Simulation summary

Crystal, Space group, System, Functional, Remark, Computed band gap [eV]
cubic TiVMoRu, F-43m, -, hybrid DFT (HSE06), -, 0.00
VPd7, I4/mmm, "+2% uniaxial strain along [110], other dimensions held", HISS, -, 0.00
Ca2Sn2SiP, P4mm, -, hybrid DFT (HSE06), -, 0.00
rhombohedral Rb3WO3F3, R3, -, HISS, -, 6.94
orthorhombic V2Cu3Pd3, C222, -, WC, not the ground state, 0.00
orthorhombic CaZr2SeO8, Cmmm, -, DFT (LDA), -, 1.13
cubic In4BiSb3, P-43m, +1.6% uniaxial strain along [001], DFT (PBEsol), -, 0.00
orthorhombic MgCd2S2Se, Imm2, at 3 GPa, r2SCAN+rVV10, -, 2.03